First-principles data

According to r2SCAN, TaCaN₂ (R3̄m, No. 166) has a minimum plasma frequency over polarization directions of 3.94 eV, a middle principal plasma frequency normalised by the highest of 1, a total solar absorptance of a smooth, flat surface of 50 %, a luminous transmittance in daylight (10 nm film) of 57 %, a plasmonic quality factor −ε_1/ε_2 at 633 nm of 0.00 and a reflectance (633 nm) of 24 %.